r2SCAN predicts that a neutral I-on-Br antisite in Rb2TiBrI5 [I4mm] (36-atom cell, from the pure elements) has a formation energy of 0.60 eV.
WC predicts that the neutral gallium vacancy (V_Ga) (site 2 of 2) in As2Ga3InN2 [No. 35] (32-atom cell, from the pure elements) (remark: doubtful: it includes the strain energy of another functional's geometry) has a formation energy of 0.29 eV.
r²SCAN+SOC gives the neutral bismuth vacancy (V_Bi) in Bi2CdRa2 [No. 72] (30-atom cell, from the pure elements) (remark: doubtful: it includes the strain energy of another functional's geometry) a formation energy of 2.30 eV.
PBEsol predicts that the neutral iridium vacancy (V_Ir) (site 1 of 3) in Ge4Ir3Pt [No. 6] (32-atom cell, from the pure elements) has a formation energy of 0.80 eV.
r2SCAN gives neutral interstitial zirconium (Zr_i) in Ge2TaV2Zr [No. 99] (24-atom cell, from the pure elements) a formation energy of 8.17 eV.
PBEsol gives a neutral rhodium-on-germanium antisite defect (Rh_Ge) in Al6Ge2Rh [No. 157] (54-atom cell, from the pure elements) a formation energy of -2.14 eV.
PBEsol predicts that a neutral Ga-on-Al antisite in Ga3AlP3Sb [Amm2] (32-atom cell, from the pure elements) has a formation energy of 0.12 eV.
PBEsol gives a neutral Al interstitial in Hf2AlN [R-3m] (28-atom cell, from the pure elements) a formation energy of 2.29 eV.
r2SCAN predicts that the neutral silver vacancy (V_Ag) in AgAuSn [No. 216] (24-atom cell, from the pure elements) has a formation energy of 0.48 eV.
HSE06 predicts that the neutral zirconium vacancy (V_Zr) in AsRhZr [No. 216] (24-atom cell, from the pure elements) (remark: doubtful: it includes the strain energy of another functional's geometry) has a formation energy of 5.93 eV.
HSE06 predicts that a neutral La vacancy in BaLa2FeS5 [I4/mcm] (36-atom cell, from the pure elements) (remark: doubtful: it includes the strain energy of another functional's geometry) has a formation energy of 6.56 eV.
HSE06 predicts that a neutral Sc vacancy in ScCoH3 [Cmcm] (40-atom cell, from the pure elements) (remark: doubtful: it includes the strain energy of another functional's geometry) has a formation energy of 4.43 eV.
PBEsol predicts that a neutral As-on-Ga antisite (next to 2 P and 2 Sb) in Ga4P2AsSb [P-4m2] (32-atom cell, from the pure elements) has a formation energy of 1.76 eV.
HSE06 predicts that a neutral titanium-on-tantalum antisite defect (Ti_Ta) in MoTa2Ti6 [No. 147] (27-atom cell, from the pure elements) (remark: doubtful: it includes the strain energy of another functional's geometry) has a formation energy of -0.13 eV.
PBEsol predicts that a neutral silver interstitial defect (Ag_i) in PdSiZr [No. 62] (24-atom cell, from the pure elements) has a formation energy of 6.09 eV.
r2SCAN predicts that a neutral Ba-on-Y antisite in BaYZn2Ge2 [P63/mmc] (36-atom cell, from the pure elements) has a formation energy of 1.27 eV.
LDA gives a neutral N interstitial in Sc2InAl3N6 [P-3m1] (48-atom cell, from the pure elements) (remark: doubtful: it includes the strain energy of another functional's geometry) a formation energy of 3.11 eV.
PBEsol gives the neutral sulfur vacancy (V_S) (site 1 of 4) in HgS4SeZn4 [No. 8] (30-atom cell, from the pure elements) a formation energy of 3.62 eV.
rVV10 predicts that the neutral niobium vacancy (V_Nb) in NbS3TeW [No. 6] (36-atom cell, from the pure elements) has a formation energy of 5.16 eV.
PBEsol predicts that the neutral cobalt vacancy (V_Co) (site 3 of 3) in Co6IrPt [No. 47] (32-atom cell, from the pure elements) has a formation energy of 1.94 eV.
r2SCAN gives neutral interstitial hafnium (Hf_i) in HfO6Pt2 [No. 162] (27-atom cell, from the pure elements) (remark: doubtful) a formation energy of -2.66 eV.
HSE06 gives the neutral lanthanum vacancy (V_La) (next to 1 Pt, 3 S and 2 Se) in La4PtS2Se [No. 10] (32-atom cell, from the pure elements) (remark: doubtful: it includes the strain energy of another functional's geometry) a formation energy of 2.97 eV.
LDA gives the neutral ruthenium vacancy (V_Ru) in Ge2RhRuSr2 [No. 115] (24-atom cell, from the pure elements) (remark: doubtful: it includes the strain energy of another functional's geometry) a formation energy of 1.03 eV.
PBEsol gives the neutral nitrogen vacancy (V_N) (site 5 of 5) in Al3Ga3N5P [No. 6] (24-atom cell, from the pure elements) a formation energy of 3.83 eV.